First-principles data

Si(NH<sub>2</sub>)<sub>3</sub>-N(SiH<sub>3</sub>)<sub>2</sub> + H<sub>2</sub>O<sub>2</sub> (O-O intact) in aqueous solution, Si-N bond cleavage (silicon nitride cluster model), 3 further explicit waters, etchant at 1 mol/L, associative path
functional: ωB97M-V/C-PCM//B3LYP-D4
remark: this method missed its lab check
ΔG(separated reactants → adduct IM3) at 25 °C: -5.4 kJ mol⁻¹
ΔG(separated reactants → product complex) at 25 °C: -10.6 kJ mol⁻¹